When a free-standing HfO2 slab (parent phase: polar orthorhombic Pca21, orientation: (011), cation layers: 8) (polar axis c, with 2 × (O replaced by 2 F) on each face per 37 Å² cell) is calculated with r2SCAN+rVV10 (remark: not checked against measurements), the ⟨d_bond⟩ in cation layer 7 from the P+ face is 2.113 Å and the ⟨d_bond⟩ in cation layer 8 from the P+ face is 2.046 Å.